DFT results

compound, symmetry, system, theory, remark, surface energy [J/m2]
K2TiBr4I2(001) surface, C2/m, 18.7 Å thick film, r²SCAN, -, 0.07
Hf2CN(100) surface, P4/nmm, 9.7 Å thick film, HSE03+SOC, doubtful: it includes the strain energy of another functional's geometry, 3.52
TiV4Pt5, P4/mmm, "(110) surface, 7.6 Å film", MS1, doubtful: it includes the strain energy of another functional's geometry, 2.86
CdC4N2H4Cl2, C2/m, "(100) surface, 17.3 Å film", r²SCAN+SOC, -, 0.08
BaRh2B2(101) surface, I4/mmm, 7.3 Å thick film, rMS-RPBEl, doubtful: it includes the strain energy of another functional's geometry, 1.35
TiVMoCo(110) surface, F-43m, 6.3 Å thick film, MACE-MPA-0 (machine-learned potential), -, 2.35
Ta4Rh(110) surface, I4/m, 15.1 Å thick film, HSE, doubtful: it includes the strain energy of another functional's geometry, 3.60
LaOBr(101) surface, P4/nmm, 14.3 Å thick film, MS-PBEl, doubtful: it includes the strain energy of another functional's geometry, 0.64
Rh5Pt, P4/mmm, "(110) surface, 3.8 Å film", GGA-PBEsol, -, 2.68
La4Zn2In(0001) surface, R-3m, 8.4 Å thick film, WC, doubtful: it includes the strain energy of another functional's geometry, 0.93
AgGaTe2(010) surface, P2_1/c, 12.2 Å thick film, SOGGA, doubtful: it includes the strain energy of another functional's geometry, 0.26
SrIr2As2(100) surface, I4/mmm, 8.1 Å thick film, GGA-PBEsol, -, 1.02
IrNi3(110) surface, P4/mmm, 11.0 Å thick film, r²SCAN+rVV10, doubtful: it includes the strain energy of another functional's geometry, 2.92
ordered In0.8Al0.2P(100) surface, I-4m2, 6.1 Å thick film, r²SCAN, -, 0.83
YGaSe2(11-20) surface, R-3m, 10.1 Å thick film, HSE, -, 0.66
Mn6Co5Ge(010) surface, Cmmm, 18.1 Å thick film, PET-OMat-S (machine-learned potential), -, 2.34
Heusler ScPd2In(110) surface, -, 6.9 Å thick film, WC, doubtful: it includes the strain energy of another functional's geometry, 1.42
CsHSe(010) surface, P2_1/m, 11.1 Å thick film, LDA, doubtful: it includes the strain energy of another functional's geometry, 0.21
TiV5(110) surface, C2/m, 3.6 Å thick film, r²SCAN, -, 2.70
Ir3Pt(11-20) surface, R-3m, 6.8 Å thick film, GGA-PBEsol, -, 3.00
Pr2BiO2(101) surface, I4/mmm, 11.3 Å thick film, GGA-PBEsol, -, 0.89
Zr4TiIn3(100) surface, I4/mmm, 4.3 Å thick film, GGA-PBEsol, -, 1.53
LuCuSi, P63/mmc, "(11-20) surface, 8.1 Å film", GGA-PBEsol, -, 1.90
Nb5Te4(101) surface, I4/m, 13.7 Å thick film, HSE, doubtful: it includes the strain energy of another functional's geometry, 1.08